Ni₂Co₄Fe (#160), -1.5% biaxial strain in the (0001) plane, other dimensions held; PBEsol; magnetic moment per atom 1.40 μB/atom
Mo₂VS₄ (#12), +2.4% uniaxial strain along [001]; PBEsol; magnetic moment per atom 0.24 μB/atom
CrSrLi₂O₄ (#121); SCAN; magnetic moment per atom 0.25 μB/atom
FeScC₂ (#38); HSE06; magnetic moment per atom 0.41 μB/atom
Mo₄VS₄Se₆ (#156); rev-vdW-DF2; magnetic moment per atom 0.02 μB/atom
Al₄Co₅Ge (#123); PBEsol; magnetic moment per atom 0.13 μB/atom
Pt₇Co₃ (#12); r2SCAN; magnetic moment per atom 0.93 μB/atom
Al₂Cr₅CN₂ (#166), spins alternating (11-20) planes; PBEsol; magnetic moment per atom 0.00 μB/atom
distrontium iridium tetroxide (Sr₂IrO₄) (#123), -1% biaxial strain in the (100) plane; PBEsol; magnetic moment per atom 0.00 μB/atom; vs experimental value: unstrained Sr2IrO4 (I41/acd): saturation moment per atom 0.02 μB (weak ferromagnetic moment from spin canting, approximate)
MnFrSb (#129); PBEsol+SOC; magnetic moment per atom 0.00 μB/atom
PtFeBa₂O₆ (#225), +0.8% biaxial strain in the (110) plane; HSE06; magnetic moment per atom 0.60 μB/atom
MoBaSe₃ (#194), at 1 GPa; HSE06; magnetic moment per atom 0.32 μB/atom
CoW₅ (#65); LDA; magnetic moment per atom 0.24 μB/atom
MnIr₅V₂ (#38), on the lattice of Ta2Ir5Mn; BEEF-vdW; magnetic moment per atom 0.29 μB/atom
Co₃Ir (#12); r2SCAN; magnetic moment per atom 1.64 μB/atom
Sn₂CoCu₄Ag (#25), +1% biaxial strain in the (010) plane; r2SCAN; magnetic moment per atom 0.20 μB/atom
ZnFeMnW (#216), on the lattice of WMnFeAl; AM05; magnetic moment per atom 0.21 μB/atom
Ni₄Pt₃Fe₄Mn (#47); PBEsol; magnetic moment per atom 1.50 μB/atom
Pt₇Cr (#139), -3% uniaxial strain along [001]; r2SCAN (remark: doubtful); magnetic moment per atom 0.36 μB/atom
Pd₂NpSi₂ (#139), +2.4% biaxial strain in the (110) plane; HSE06 (remark: not the ground state); magnetic moment per atom 0.86 μB/atom
FeRbO₆I (#149), at 5 GPa; r2SCAN+SOC; magnetic moment per atom 0.22 μB/atom
C₁₆H₂₄I₄CuN₂ (#5); HSE06+D3; magnetic moment per atom 0.02 μB/atom
VZrNbS₆ (#156); r2SCAN+rVV10; magnetic moment per atom 0.12 μB/atom
YbFe2O4 (C2/m); r2SCAN (remark: 4f moments left out); magnetic moment per atom 0.00 μB/atom